First-principles data

r2SCAN molecular dynamics gives one impact of a neutral 75 eV Ar atom on Si(100)-(2×1):Cl with one Cl per dimer Si atom (θ = 0°, impact point 0.1 Å from the topmost atom, Cl, trajectory 0.10 Å from Cl sitting 1.9 Å above the top and 0.67 Å from top-level Si, T = 0 K) (remark: one trajectory, not a mean) a closest approach of the projectile to any Cl atom of 1.22 Å, a closest approach of the projectile to any Si atom of 2.92 Å, a greatest recoil energy of any of the slab's Si atoms of 29.63 eV and a greatest recoil energy of any of the slab's Cl atoms of 49.39 eV.

HSE06 predicts that the (B_{Al}–Mg_{Al}) defect complex in Al1 N1 (charge 0, spin 1/2, about Cs symmetry, nucleus: N with 4 Al at 1.88 to 1.89 Å, 2.9 Å from the atom with the most spin, mean of 2 alike) has a principal ¹⁴N hyperfine value (smallest in size) of 1.42 MHz, a principal ¹⁴N hyperfine value (middle in size) of 1.42 MHz, a principal ¹⁴N hyperfine value (largest in size) of 8.16 MHz and a core-polarization part of the isotropic ¹⁴N hyperfine coupling of -2.06 MHz.